First-principles data

[vdW-DF-cx] orthorhombic Os4O5 (Cmcm, orthorhombic), in the unit cell of Fe4O5: electronic DOS in a window of about ±0.4 eV centered on the Fermi energy = 0.694 states/eV per atom